1. MgAlCrO4 spinel (space group No. 74): r2SCAN+U E_AFM − EFM at the same geometry -19.0 meV per magnetic atom, change in the magnetic energy difference (antiparallel minus parallel) per 1% volume increase 1.78 meV per magnetic atom, (V_↑↑ − V_↑↓)/V_↑↓ 0.21 %, FM/AFM ratio of local magnetic moment magnitudes 1.01, relative reduction in EFM − E_AFM at ΔV/V = +1% 9.4 %, energy difference EFM − E_AFM at the same geometry 19 meV per magnetic atom
2. NiRuF6 (space group No. 148): r2SCAN+U E_AFM − EFM at the same geometry -14.2 meV per magnetic atom, change in the magnetic energy difference (antiparallel minus parallel) per 1% volume increase 1.06 meV per magnetic atom, (V_↑↑ − V_↑↓)/V_↑↓ 0.92 %, FM/AFM ratio of local magnetic moment magnitudes 1.02, absolute value of the change in E(↑↓) − E(↑↑) for a volume expansion of 1% 1.06 meV per magnetic atom, abs(ΔV/V) required for degeneracy of the parallel and antiparallel spin configurations 11.8 %
3. Li11Mn2Rh7O20 (space group No. 2): r2SCAN+U E_AFM − EFM at the same geometry -1.0 meV per magnetic atom, change in the magnetic energy difference (antiparallel minus parallel) per 1% volume increase -0.12 meV per magnetic atom, (V_↑↑ − V_↑↓)/V_↑↓ -0.01 %, FM/AFM ratio of local magnetic moment magnitudes 1.00
4. HoCo3B2 (space group No. 191): r²SCAN (remark: 4f moments left out) E_AFM − EFM at the same geometry -16.0 meV per magnetic atom, change in the magnetic energy difference (antiparallel minus parallel) per 1% volume increase -0.94 meV per magnetic atom, FM/AFM ratio of local magnetic moment magnitudes 0.69, (V_↑↑ − V_↑↓)/V_↑↓ -0.33 %
5. Ba4Mn3SnO12 (space group No. 166): r2SCAN+U E_AFM − EFM at the same geometry -29.3 meV per magnetic atom, change in the magnetic energy difference (antiparallel minus parallel) per 1% volume increase 1.12 meV per magnetic atom, (V_↑↑ − V_↑↓)/V_↑↓ 0.15 %, FM/AFM ratio of local magnetic moment magnitudes 1.01, absolute value of the change in E(↑↓) − E(↑↑) for a volume expansion of 1% 1.12 meV per magnetic atom, abs(ΔV/V) required for degeneracy of the parallel and antiparallel spin configurations 23.8 %
6. Y2Co2Ga (space group No. 71): r²SCAN E_AFM − EFM at the same geometry 58.2 meV per magnetic atom, change in the magnetic energy difference (antiparallel minus parallel) per 1% volume increase 1.61 meV per magnetic atom, (V_↑↑ − V_↑↓)/V_↑↓ 0.63 %, FM/AFM ratio of local magnetic moment magnitudes 1.11
7. perovskite MnVO3 (space group Pnma): r²SCAN E_AFM − EFM at the same geometry -2.2 meV per magnetic atom, change in the magnetic energy difference (antiparallel minus parallel) per 1% volume increase 0.66 meV per magnetic atom, (V_↑↑ − V_↑↓)/V_↑↓ 0.24 %, FM/AFM ratio of local magnetic moment magnitudes 1.03
8. CoFeF6 (space group No. 10): r2SCAN+U E_AFM − EFM at the same geometry -211.9 meV per magnetic atom, change in the magnetic energy difference (antiparallel minus parallel) per 1% volume increase 5.13 meV per magnetic atom, (V_↑↑ − V_↑↓)/V_↑↓ 1.22 %, FM/AFM ratio of local magnetic moment magnitudes 1.02
9. TaFeCoAl (space group No. 216): r²SCAN E_AFM − EFM at the same geometry -84.8 meV per magnetic atom, change in the magnetic energy difference (antiparallel minus parallel) per 1% volume increase -5.82 meV per magnetic atom, (V_↑↑ − V_↑↓)/V_↑↓ -1.70 %, FM/AFM ratio of local magnetic moment magnitudes 0.62
10. TlMnF3 (space group Pm-3m): r2SCAN+U E_AFM − EFM at the same geometry -25.9 meV per magnetic atom, change in the magnetic energy difference (antiparallel minus parallel) per 1% volume increase 1.45 meV per magnetic atom, (V_↑↑ − V_↑↓)/V_↑↓ 0.40 %, FM/AFM ratio of local magnetic moment magnitudes 1.00, relative reduction in EFM − E_AFM at ΔV/V = +1% 5.6 %, energy difference EFM − E_AFM at the same geometry 26 meV per magnetic atom
11. perovskite KNiF3 (space group No. 221): r2SCAN+U E_AFM − EFM at the same geometry -72.4 meV per magnetic atom, change in the magnetic energy difference (antiparallel minus parallel) per 1% volume increase 2.32 meV per magnetic atom, (V_↑↑ − V_↑↓)/V_↑↓ 0.65 %, FM/AFM ratio of local magnetic moment magnitudes 1.02
12. rock-salt MnN (space group Fm-3m): r²SCAN E_AFM − EFM at the same geometry -123.6 meV per magnetic atom, change in the magnetic energy difference (antiparallel minus parallel) per 1% volume increase 1.31 meV per magnetic atom, (V_↑↑ − V_↑↓)/V_↑↓ 0.57 %, FM/AFM ratio of local magnetic moment magnitudes 1.00
13. inverse Heusler Fe2RhSi: r²SCAN E_AFM − EFM at the same geometry 170.3 meV per magnetic atom, change in the magnetic energy difference (antiparallel minus parallel) per 1% volume increase -4.34 meV per magnetic atom, (V_↑↑ − V_↑↓)/V_↑↓ -1.30 %, FM/AFM ratio of local magnetic moment magnitudes 1.00
14. TiOBr (space group No. 59): r2SCAN+rVV10 E_AFM − EFM at the same geometry -24.5 meV per magnetic atom, change in the magnetic energy difference (antiparallel minus parallel) per 1% volume increase 1.04 meV per magnetic atom, FM/AFM ratio of local magnetic moment magnitudes 1.05, (V_↑↑ − V_↑↓)/V_↑↓ 0.95 %, absolute value of the change in E(↑↓) − E(↑↑) for a volume expansion of 1% 1.04 meV per magnetic atom, abs(ΔV/V) required for degeneracy of the parallel and antiparallel spin configurations 13.1 %
15. FeZn3 (space group Pm-3m): r²SCAN E_AFM − EFM at the same geometry 44.8 meV per magnetic atom, change in the magnetic energy difference (antiparallel minus parallel) per 1% volume increase -6.66 meV per magnetic atom, (V_↑↑ − V_↑↓)/V_↑↓ -1.70 %, FM/AFM ratio of local magnetic moment magnitudes 1.00
16. NiMnF6 (space group No. 148): r2SCAN+U E_AFM − EFM at the same geometry 5.8 meV per magnetic atom, change in the magnetic energy difference (antiparallel minus parallel) per 1% volume increase 0.69 meV per magnetic atom, (V_↑↑ − V_↑↓)/V_↑↓ 0.65 %, FM/AFM ratio of local magnetic moment magnitudes 1.01
17. ScMnCoRh (space group No. 216): r²SCAN E_AFM − EFM at the same geometry 72.9 meV per magnetic atom, change in the magnetic energy difference (antiparallel minus parallel) per 1% volume increase -5.53 meV per magnetic atom, (V_↑↑ − V_↑↓)/V_↑↓ -2.20 %, FM/AFM ratio of local magnetic moment magnitudes 1.02
18. MnNi2Cu (space group No. 123): r²SCAN E_AFM − EFM at the same geometry 51.4 meV per magnetic atom, change in the magnetic energy difference (antiparallel minus parallel) per 1% volume increase -0.58 meV per magnetic atom, (V_↑↑ − V_↑↓)/V_↑↓ -0.35 %, FM/AFM ratio of local magnetic moment magnitudes 1.20
19. Li2CoCrO4 (space group R-3m): r2SCAN+U E_AFM − EFM at the same geometry -90.1 meV per magnetic atom, change in the magnetic energy difference (antiparallel minus parallel) per 1% volume increase 4.56 meV per magnetic atom, (V_↑↑ − V_↑↓)/V_↑↓ 0.73 %, FM/AFM ratio of local magnetic moment magnitudes 1.02
20. MnTcO3 (space group No. 161): r2SCAN+U E_AFM − EFM at the same geometry -182.1 meV per magnetic atom, change in the magnetic energy difference (antiparallel minus parallel) per 1% volume increase 7.89 meV per magnetic atom, (V_↑↑ − V_↑↓)/V_↑↓ 2.10 %, FM/AFM ratio of local magnetic moment magnitudes 1.05
21. NiReF6 (space group No. 87): r2SCAN+U E_AFM − EFM at the same geometry -8.7 meV per magnetic atom, change in the magnetic energy difference (antiparallel minus parallel) per 1% volume increase 1.69 meV per magnetic atom, (V_↑↑ − V_↑↓)/V_↑↓ 0.76 %, FM/AFM ratio of local magnetic moment magnitudes 1.01, absolute value of the change in E(↑↓) − E(↑↑) for a volume expansion of 1% 1.69 meV per magnetic atom, abs(ΔV/V) required for degeneracy of the parallel and antiparallel spin configurations 4.2 %
22. CoPd2 (space group No. 71): r²SCAN E_AFM − EFM at the same geometry 75.9 meV per magnetic atom, change in the magnetic energy difference (antiparallel minus parallel) per 1% volume increase -4.16 meV per magnetic atom, (V_↑↑ − V_↑↓)/V_↑↓ -0.91 %, FM/AFM ratio of local magnetic moment magnitudes 1.11
23. TbCo3B2 (space group No. 191): r²SCAN (remark: 4f moments left out) E_AFM − EFM at the same geometry -17.2 meV per magnetic atom, change in the magnetic energy difference (antiparallel minus parallel) per 1% volume increase -1.06 meV per magnetic atom, FM/AFM ratio of local magnetic moment magnitudes 0.67, (V_↑↑ − V_↑↓)/V_↑↓ -0.37 %
24. ScMnCo2 (space group Fm-3m): r²SCAN E_AFM − EFM at the same geometry 90.1 meV per magnetic atom, change in the magnetic energy difference (antiparallel minus parallel) per 1% volume increase -5.50 meV per magnetic atom, FM/AFM ratio of local magnetic moment magnitudes 0.96